Computed values

formula  case  theory  remark  length of the hop over the barrier [Å]  largest net move of an atom of the glass in the hop over the barrier [Å]  barrier of that single hop from its shallower side (at coarser settings) [eV]  barrier of that single hop from its deeper side (at coarser settings) [eV]
amorphous SiO2 of ordinary density, built by bond switching  one He atom, at one cell's bottleneck, in a ring of 9 Si and 9 O atoms, centred 2.1 Å from the nearest atom of the undisturbed glass, closest contact He to O 2.32 Å  r2SCAN+rVV10  the glass is a bond-switching model  5.8  0.0  0.31  0.31